{"compound": "AgCuAu", "space_group": "I4mm", "method": "PBEsol", "theoretical density [g/cm^3]": 13.61, "average nearest-neighbor distance ⟨dNN⟩ [Å]": 2.659, "cell length a [Å]": 2.839, "lattice constant c [Å]": 11.16, "avg. NN distance at the Au site (14 neighbors) [Å]": 2.919}
{"compound": "YAl4N5", "space_group": "R-3m", "method": "PBE", "theoretical density [g/cm^3]": 4.587, "average nearest-neighbor distance ⟨dNN⟩ [Å]": 2.105, "cell length a [Å]": 3.012, "lattice constant c [Å]": 36.90, "avg. NN distance at the Al site (6 neighbors) [Å]": 2.089}
{"compound": "BSb", "space_group": "F-43m", "method": "PBEsol", "theoretical density [g/cm^3]": 6.143, "average nearest-neighbor distance ⟨dNN⟩ [Å]": 2.266, "cell length a [Å]": 5.234, "avg. NN distance at the Sb site (4 neighbors) [Å]": 2.266}
{"compound": "caesium silver antimony chloride", "space_group": "P4/mmm", "system": "P4/mmm configuration, 67% heteroatomic pairs", "method": "PBEsol", "theoretical density [g/cm^3]": 3.956, "average nearest-neighbor distance ⟨dNN⟩ [Å]": 2.846}
{"compound": "FePtNi", "space_group": "P3m1", "method": "PBEsol", "theoretical density [g/cm^3]": 13.62, "average nearest-neighbor distance ⟨dNN⟩ [Å]": 2.512, "cell length a [Å]": 2.640, "lattice constant c [Å]": 6.254, "avg. NN distance at the Pt site (12 neighbors) [Å]": 2.646}
{"compound": "SrAs2O6", "space_group": "P-31m", "method": "PBEsol", "theoretical density [g/cm^3]": 4.886, "average nearest-neighbor distance ⟨dNN⟩ [Å]": 1.929, "cell length a [Å]": 4.906, "lattice constant c [Å]": 5.436, "avg. NN distance at the As site (6 neighbors) [Å]": 1.857, "observed": "a = 4.85, c = 5.41 Å (PbSb2O6 type)"}
{"compound": "B1 silver monofluoride", "method": "PBE", "theoretical density [g/cm^3]": 6.684, "average nearest-neighbor distance ⟨dNN⟩ [Å]": 2.507, "cell length a [Å]": 5.014, "avg. NN distance at the F site (6 neighbors) [Å]": 2.507, "observed": "density = 7.076 g/cm³ (rock salt (B1)), a = 4.92 Å (rocksalt, 298 K)"}
{"compound": "α-silver aluminum oxide", "method": "PBE", "theoretical density [g/cm^3]": 6.091, "average nearest-neighbor distance ⟨dNN⟩ [Å]": 1.985, "cell length a [Å]": 2.917, "lattice constant c [Å]": 18.52, "avg. NN distance at the Ag site (2 neighbors) [Å]": 2.126, "observed": "a = 2.89, c = 18.27 Å"}
{"compound": "Ta2WSi6", "space_group": "C222", "method": "PBE", "theoretical density [g/cm^3]": 9.179, "average nearest-neighbor distance ⟨dNN⟩ [Å]": 2.565, "cell length a [Å]": 4.742, "b-axis lattice constant [Å]": 8.300, "lattice constant c [Å]": 6.566, "avg. NN distance at the W site (10 neighbors) [Å]": 2.685}
{"compound": "InBAs2", "space_group": "P3m1", "method": "PBE", "theoretical density [g/cm^3]": 5.415, "average nearest-neighbor distance ⟨dNN⟩ [Å]": 2.255, "cell length a [Å]": 3.829, "lattice constant c [Å]": 6.652, "avg. NN distance at the B site (4 neighbors) [Å]": 2.244}
{"compound": "MgZnSSe", "space_group": "R3m", "method": "PBEsol", "theoretical density [g/cm^3]": 3.699, "average nearest-neighbor distance ⟨dNN⟩ [Å]": 2.384, "cell length a [Å]": 3.996, "lattice constant c [Å]": 19.54, "avg. NN distance at the Mg site (4 neighbors) [Å]": 2.472}
{"compound": "SrAl2ZrO6", "space_group": "R32", "method": "PBE", "theoretical density [g/cm^3]": 5.186, "average nearest-neighbor distance ⟨dNN⟩ [Å]": 1.976, "cell length a [Å]": 5.311, "lattice constant c [Å]": 12.93, "avg. NN distance at the Sr site (12 neighbors) [Å]": 2.681}
{"compound": "Ge3Si3N8", "space_group": "R3", "method": "PBEsol", "theoretical density [g/cm^3]": 4.712, "average nearest-neighbor distance ⟨dNN⟩ [Å]": 1.765, "cell length a [Å]": 9.374, "lattice constant c [Å]": 5.755, "avg. NN distance at the Ge site (4 neighbors) [Å]": 1.834}
{"compound": "Ga4AsN3", "space_group": "P-43m", "method": "PBEsol", "theoretical density [g/cm^3]": 5.946, "average nearest-neighbor distance ⟨dNN⟩ [Å]": 2.053, "cell length a [Å]": 4.799, "avg. NN distance at the Ga site (3 neighbors) [Å]": 2.022}
{"compound": "HfFeNO", "space_group": "R3m", "method": "PBEsol", "theoretical density [g/cm^3]": 10.15, "average nearest-neighbor distance ⟨dNN⟩ [Å]": 2.114, "cell length a [Å]": 3.181, "lattice constant c [Å]": 14.80, "avg. NN distance at the Fe site (3 neighbors) [Å]": 2.057}
{"compound": "CdZnSn2O6", "space_group": "R3", "system": "R3 configuration, 23% heteroatomic pairs", "method": "PBE", "theoretical density [g/cm^3]": 6.534, "average nearest-neighbor distance ⟨dNN⟩ [Å]": 2.047, "cell length a [Å]": 5.498, "lattice constant c [Å]": 29.77}